Crystal, Space group, Case, Functional, Remark, Result
single Mg adatom at a close-packed step of Cu(100), -, -, PBEsol, the same calculation in r2SCAN+rVV10 missed its lab check on barriers, "hopping barrier on the upper terrace 0.302 eV; hopping barrier along the step's foot 0.199 eV; barrier for descending the step by a hop, from its upper edge 0.553 eV; Ehrlich-Schwoebel barrier by a hop (descent saddle less terrace saddle) 0.382 eV; barrier for descending the step by exchange, from its upper edge 0.651 eV; Ehrlich-Schwoebel barrier by exchange (descent saddle less terrace saddle) 0.479 eV"
clean β-Ga2O3 (010) surface, -, "ordered monolayer of the amine C12H27N (R-NH2 → RNH2*, R = dodecyl), packing density 2.91 molecules/nm², 2 per supercell", rev-vdW-DF2, this kind of calculation missed its lab check; such changes were mostly too negative; includes a rearrangement of the surface, "change in work function on coating (the step in the vacuum level, with no band bending) -1.87 eV"
Si2CN4 (silicon carbodiimide nitride), "Aea2, #41", Re_{C} defect, HSE06, -, "distance from the Re atom to its nearest neighbour, N (charge -3) 1.74 Å; displacement of the Re atom from the lattice site (charge -3) 1.15 Å"
amorphous SiO2 with a surface OH density of 4.1 nm⁻², -, "O atom (bonded to H, and to Si of the surface; donating an H bond to O) of intact adsorbed OH, θ = 0.69 nm⁻²", HSE06 ΔSCF on r2SCAN+rVV10 geometries, "its lab check passed, but had no case like this; one small patch, and a learned potential made the glass; the surface is metastable, as it has a lower form; a bond of the surface opens", "core-level O 1s binding energy (from the vacuum level of the adsorbate-free surface, calibrated to one measured line) 537.81 eV; core-level O 1s binding-energy shift (relative to the substrate's own line) -0.36 eV"
amorphous InGaZnO4 generated with a cooling rate of 270 K/ps, -, "O atom (neighbours Ga at 1.84 Å (which has 4 O), In at 2.10 Å (5 O), In at 2.13 Å (6 O)), melt-quench model no. 8, without defects, 1 eV smearing, energy calibration from the experimental ZnO peak position", LAK with a full core hole on r2SCAN geometries, not checked against measurements; a learned potential made the glass, peak cross-section of the O K-edge absorption (1st of 2 peaks) 0.97 Mb; peak cross-section of the O K-edge absorption (2nd of 2 peaks) 0.68 Mb
HfC (hafnium(IV) carbide), "Fm-3m, #225", "Al diffusion by exchange with a vacancy, substitutional on the Hf site, paired with a Hf vacancy, chemical potentials limited by the elemental phases or spontaneous vacancy formation, competing compounds neglected", r2SCAN, this method missed its lab check; a lower path may be missing; diffusion in real samples may be far faster, activation energy of diffusion with equilibrium vacancies (Hf-rich) 12.02 eV; activation energy of diffusion with equilibrium vacancies (C-rich) 10.58 eV
oxygen interstitial (O_i) in amorphous In-Zn oxide with In:Zn = 2:1, -, -, HSE06, "a learned potential made the glass; not checked against measurements, and a related check on crystals missed", standard deviation over sites of the transition level (0/-2) 0.18 eV
monoclinic hafnium(IV) oxide, -, "Sn_{Hf}–Al_{Hf} center, charge 0, spin 1/2, about C1 symmetry, nucleus: Al with 6 O at 1.85 to 2.11 Å, part of the defect, 2.11 Å from the atom with the most spin", r2SCAN on HSE06 geometries, "a lower, rearranged state exists; the isotropic part lacks core polarization", isotropic ²⁷Al hyperfine coupling a -15.4 MHz; axial ²⁷Al hyperfine coupling b (A∥ = a + 2b) 0.68 MHz
the reaction RhCl(CO)2* → RhCl(CO)* + CO* on Si-terminated MnP-type RhSi(011) (axes b < a < c) precovered with 20.2 Rh per nm², -, 1.58 nm² cell, harmonic transition-state theory on r2SCAN+rVV10//rev-vdW-DF2, "the same calculation in rev-vdW-DF2 missed its lab check on clean surfaces' barriers; the surface itself rearranges; an adsorbed state may be short-lived; it may split as it lands; may be too fast, as any rise to the separated fragments isn't counted", log10 of the forward rate constant in s⁻¹ (200 °C) 10.9; log10 of the forward rate constant in s⁻¹ (300 °C) 11.2; log10 of the forward rate constant in s⁻¹ (400 °C) 11.4
"transfer of a 1,3-cyclohexadiene ligand from adsorbed IrO(chd) to the Ir(111) surface to leave adsorbed IrO", -, "chd: 1,3-cyclohexadiene", harmonic transition-state theory on RPBE//rev-vdW-DF2, "an adsorbate's ring lies on the surface, and has nearly left its metal", log10 of the forward rate constant in s⁻¹ (200 °C) -4.6; log10 of the forward rate constant in s⁻¹ (300 °C) -1.7; log10 of the forward rate constant in s⁻¹ (400 °C) 0.4
CuAl2, I4/mcm, "free-standing 3.11 nm thick (110) film, 29 atomic layers, both faces Al-terminated and cut 1.35 Å above the next Al layer, with 4.9 N atoms/nm² adsorbed in an ordered layer on the top face, 300 K, current along [1-1-1]", r2SCAN, not checked against measurements, ballistic conductance per width 22.6 G₀/nm; ballistic conductance per cross-sectional area 0.565 ×10¹⁵ S/m²; ratio to the bulk's ballistic conductance per area 0.591; ratio to the bulk's conductivity (at the same constant relaxation time) 0.397; ratio to the clean film's ballistic conductance (along the same crystal direction) 0.716
reaction Ru(tmm)(CO)3* → Ru(CH2C(CH)CH2)(CO)3* + H* on Ru(10-15) precovered with 8.9 O per nm², -, "1.69 nm² cell, tmm: trimethylenemethane", harmonic transition-state theory on optB88-vdW//rev-vdW-DF2, "the same calculation in rev-vdW-DF2 missed its lab check on clean surfaces' barriers; the layer has a lower arrangement that the search missed; the layer rearranges into a higher form than its reference, and a lower one may exist; the search may have missed a lower arrangement of the layer; the barrier may be too low, as DFT didn't follow the whole path; may be too fast, as any rise to the separated fragments isn't counted", "log10 of the reaction probability per collision from the gas (300 °C, if the layer doesn't block it) 0.0"